Simulation summary

[r²SCAN] Ir8Ni3 [C2/m], -0.75% uniaxial strain along [001]: lattice constant a = 8.458 Å, lattice constant b = 3.749 Å, lattice constant c = 9.550 Å, density = 19.41 g/cm³, mean distance to the nearest neighbour = 2.635 Å, shortest distance from Ni to its first shell of neighbours = 2.626 Å
[HSE06] orthorhombic BaCaO6Ti2 [Pmm2, No. 25]: lattice constant a = 3.879 Å, lattice constant b = 5.573 Å, lattice constant c = 5.637 Å, density = 5.030 g/cm³, mean distance to the nearest neighbour = 2.011 Å, shortest distance from Ca to its first shell of neighbours = 2.402 Å
[r²SCAN] cubic GeLiPdSc [P-43m, No. 215], -1.5% biaxial strain in the (111) plane: lattice constant a = 6.359 Å, density = 5.968 g/cm³, mean distance to the nearest neighbour = 2.627 Å, shortest distance from Ge to its first shell of neighbours = 2.458 Å, longest distance from Ge to its first shell of neighbours = 2.882 Å, strain normal to the (111) plane = 1.374 %
[r²SCAN] monoclinic AlPt6Y2 [C2/m, No. 12], +0.75% biaxial strain in the (001) plane: lattice constant a = 9.672 Å, lattice constant b = 5.621 Å, lattice constant c = 6.200 Å, density = 13.99 g/cm³, mean distance to the nearest neighbour = 2.587 Å, shortest distance from Y to its first shell of neighbours = 2.968 Å
[PBEsol] tetragonal In2SSiTe2 [I4mm, No. 107]: lattice constant a = 4.079 Å, lattice constant c = 19.73 Å, density = 5.516 g/cm³, mean distance to the nearest neighbour = 2.677 Å
[r²SCAN+D3(BJ)] monoclinic MoSSe3W [Pm, No. 6], -1.6% uniaxial strain along [010]: lattice constant a = 5.677 Å, lattice constant b = 3.215 Å, lattice constant c = 12.93 Å, density = 7.720 g/cm³, mean distance to the nearest neighbour = 2.460 Å, shortest distance from Mo to its first shell of neighbours = 2.401 Å
[r²SCAN] Nb7Sn [I4/mmm], +1.2% biaxial strain in the (110) plane: lattice constant a = 4.689 Å, lattice constant c = 13.60 Å, density = 8.549 g/cm³, mean distance to the nearest neighbour = 2.850 Å, shortest distance from Nb to its first shell of neighbours = 2.815 Å, longest distance from Nb to its first shell of neighbours = 3.597 Å
[r²SCAN] Y4Sb3Se [Pmm2]: lattice constant a = 4.300 Å, lattice constant b = 7.334 Å, lattice constant c = 7.447 Å, density = 5.655 g/cm³, mean distance to the nearest neighbour = 3.073 Å